Simulation summary

When the reaction B-O + NH3 → B-NH2 + H-O of one molecule with one B-O bond in B- and P-doped silica glass with B:P:Si = 3:2:14 (simulated as Si28B6P4O75) (in the product state for a representative 1.36 Å B–O bond, attacked B coordinated by 3 O, leaving O by 1 B and 1 Si at 127° to the bond) is calculated with r²SCAN+rVV10 (remark: the glass is a bond-switching model), the B–O distance (attacked atom to leaving atom) is 3.20 Å, the internuclear distance r between the attacked boron and the nitrogen of the attacking molecule is 1.39 Å, the distance between the N of the molecule and the transferred H is 3.69 Å and the leaving O–transferred H separation is 0.97 Å.